DFT results

| formula | symmetry | system | theory | remark | log₁₀ of the permeability Φ (atoms m⁻¹ s⁻¹) at 100 °C | log₁₀ of the permeability Φ (atoms m⁻¹ s⁻¹) at 400 °C | log₁₀ of the permeability Φ (atoms m⁻¹ s⁻¹) at 800 °C |
|---|---|---|---|---|---|---|---|
| V2AlC | P6_3/mmc | diffusion of interstitial N, in the fastest direction, within the (001) plane, under 1 bar of N2, as if the solution stayed dilute and no compound formed | r2SCAN + harmonic transition-state theory | not checked against measurements; one saddle of the network is mostly a move of host atoms, with an assumed prefactor; beyond the dilute limit, so only a formal value | 0.9 | 8.4 | 12.0 |
| HfC | Fm-3m | diffusion of interstitial B, under 1 bar each of B2H6 and H2, as if the solution stayed dilute and no compound formed | PBEsol + harmonic transition-state theory on rescaled r2SCAN geometries and vibrations | not checked against measurements | -19.2 | 1.7 | 11.4 |
| Ti2AlC | P63/mmc | P migration by the interstitial mechanism, in the fastest direction, within the (001) plane, under 1 bar each of PH3 and H2, as if the solution stayed dilute and no compound formed | r2SCAN + harmonic transition-state theory | not checked against measurements; beyond the dilute limit, so only a formal value | 24.6 | 24.0 | 23.9 |
| TiAl3 | I4/mmm | Ar migration by the interstitial mechanism, at rest Ar takes a site of Al and pushes that atom out, in the fastest direction, within the (001) plane, under 1 bar of Ar, as if the solution stayed dilute and no compound formed | PBEsol + harmonic transition-state theory on rescaled r2SCAN geometries and vibrations | not checked against measurements; the lowest interstitial has a host atom off its site, which may take a high barrier to reach; in the undisturbed crystal it would dissolve less, bind to vacancies much more strongly and perhaps move faster; one saddle of the network is mostly a move of host atoms, with an assumed prefactor; reaching this path from the most stable site may cost more | -108.4 | -53.1 | -27.4 |